Simulation summary

Task: estimate the ωB97X-D3(BJ) result for gaseous TiCl4(OH2)⁺ (doublet, cation of: aquatetrachlorotitanium).
Answer: shortest Ti–Cl bond length (central atom to ligand) 2.111 Å, longest Ti–Cl distance from the central atom to a ligand 2.321 Å, internuclear separation R(Ti–O) 2.082 Å, Cl-Ti-Cl bond angle (min.) 67 deg, widest Cl–Ti–Cl angle 133 deg and smallest angle subtended at titanium by its chlorine and oxygen neighbours 84 deg

Q: What does PBE0-D3(BJ) give for gaseous TiCl4(OH2)?
A: The smallest Ti-Cl interatomic distance, central atom to ligand is 2.179 Å, the maximum Ti-Cl distance between the central atom and its ligands is 2.218 Å, the Ti-O bond distance, center to ligand is 2.288 Å, the intrinsic atomic orbital charge on the central Ti is 1.22 e and the q_Bader(Ti), central atom is 2.12 e.

Task: estimate the ωB97X-D3(BJ) result for gaseous TiCl3(NH2) (name: amidotrichlorotitanium).
Answer: shortest Ti–Cl bond length (central atom to ligand) 2.177 Å, longest Ti–Cl distance from the central atom to a ligand 2.189 Å, internuclear separation R(Ti–N) 1.833 Å, Cl-Ti-Cl bond angle (min.) 109 deg, widest Cl–Ti–Cl angle 114 deg and smallest angle subtended at titanium by its chlorine and nitrogen neighbours 107 deg

Q: What does PBE0-D3(BJ) give for gaseous TiCl3(SH)?
A: The smallest Ti-Cl interatomic distance, central atom to ligand is 2.162 Å, the maximum Ti-Cl distance between the central atom and its ligands is 2.173 Å, the Ti-S bond distance, center to ligand is 2.254 Å, the intrinsic atomic orbital charge on the central Ti is 1.15 e and the q_Bader(Ti), central atom is 2.01 e.

Q: What does ωB97X-D3(BJ) give for gaseous TiCl3(OMe)⁺ (doublet, cation of: trichloro(methoxo)titanium)?
A: The shortest Ti–Cl bond length (central atom to ligand) is 2.126 Å, the longest Ti–Cl distance from the central atom to a ligand is 2.268 Å, the internuclear separation R(Ti–O) is 1.682 Å, the Cl-Ti-Cl bond angle (min.) is 71 deg, the widest Cl–Ti–Cl angle is 118 deg and the smallest angle subtended at titanium by its chlorine and oxygen neighbours is 114 deg.

Q: What does PBE0-D3(BJ) give for gaseous TiCl4(PH3)?
A: The smallest Ti-Cl interatomic distance, central atom to ligand is 2.192 Å, the maximum Ti-Cl distance between the central atom and its ligands is 2.206 Å, the Ti-P bond distance, center to ligand is 2.692 Å, the intrinsic atomic orbital charge on the central Ti is 1.14 e and the q_Bader(Ti), central atom is 2.07 e.

Task: estimate the ωB97X-D3(BJ) result for gaseous TiCl4(NMe3)⁻ (doublet, anion of: tetrachloro(trimethylamine)titanium).
Answer: shortest Ti–Cl bond length (central atom to ligand) 2.318 Å, longest Ti–Cl distance from the central atom to a ligand 2.327 Å, internuclear separation R(Ti–N) 2.427 Å, Cl-Ti-Cl bond angle (min.) 94 deg, widest Cl–Ti–Cl angle 122 deg and smallest angle subtended at titanium by its chlorine and nitrogen neighbours 84 deg

Q: What does ωB97X-D3(BJ) give for gaseous TiCl3⁻ (triplet, anion of: titanium trichloride)?
A: The shortest Ti–Cl bond length (central atom to ligand) is 2.330 Å, the longest Ti–Cl distance from the central atom to a ligand is 2.350 Å, the Cl-Ti-Cl bond angle (min.) is 112 deg and the widest Cl–Ti–Cl angle is 124 deg.

Task: estimate the PBE0-D3(BJ) result for gaseous TiCl3(iPr-amd) (iPr-amd: N,N'-diisopropylacetamidinato).
Answer: smallest Ti-Cl interatomic distance, central atom to ligand 2.187 Å, maximum Ti-Cl distance between the central atom and its ligands 2.238 Å, smallest Ti-N interatomic distance, central atom to ligand 2.024 Å, maximum Ti-N distance between the central atom and its ligands 2.066 Å, intrinsic atomic orbital charge on the central Ti 1.28 e and q_Bader(Ti), central atom 2.15 e